| formula | space group | case | method | remark | result |
|---|---|---|---|---|---|
| W (wolfram) | Im3̄m, no. 229 | [210] tensile deformation with full transverse and shear relaxation | DFT-r2SCAN | - | d(W–W) (most elongated W–W bond, tensile strain ε = 0%) 3.167 angstrom; d(W–W) (most elongated W–W bond, tensile strain ε = 1%) 3.190 angstrom; d(W–W) (most elongated W–W bond, tensile strain ε = 2.5%) 3.223 angstrom; d(W–W) (most elongated W–W bond, tensile strain ε = 5%) 3.283 angstrom; d(W–W) (most elongated W–W bond, tensile strain ε = 7.5%) 3.348 angstrom; d(W–W) (most elongated W–W bond, tensile strain ε = 10%) 3.415 angstrom |
| gaseous SrF | - | name: strontium monofluoride | binary-encounter-Bethe (BEB) theory on Hartree-Fock orbitals with an ωB97M-V threshold | not checked against measurements | total electron ionization cross section at 8 eV 2.10 Å²; total electron ionization cross section at 10 eV 3.13 Å²; total electron ionization cross section at 12 eV 3.78 Å²; total electron ionization cross section at 15 eV 4.42 Å²; total electron ionization cross section at 20 eV 5.22 Å²; total electron ionization cross section at 30 eV 5.80 Å² |
| AlH₂I(ads) on Al₃Sc(111) with Al/Sc termination | - | - | RPBE//rev-vdW-DF2 | the same calculation in rev-vdW-DF2 missed its lab check; some starts fell apart, so it may be short-lived | Ead (negative = bound) -1.18 eV; ΔEf (vs. Al(s), HI(g), H₂(g)) -1.30 eV |
| amorphous InGaZnO_x (In/Ga/Zn molar ratio 3/1/1) | - | O atom (neighbours In at 2.18 Å (which has 5 O), In at 2.22 Å (5 O), In at 2.36 Å (6 O), In at 2.39 Å (5 O); 2.61 Å from the defect) at an O vacancy holding one H (charge +1; as H on metal; the missing O was bonded to 3 In and 1 Ga; nearest metals Ga at 2.0 Å, In at 2.3 Å, In at 2.4 Å, In at 2.5 Å and In at 2.9 Å) | LAK on r2SCAN geometries | such values missed their lab check; a learned potential made the glass | ¹⁷O quadrupole coupling constant (C_Q) 1.97 MHz; ηQ 0.20 |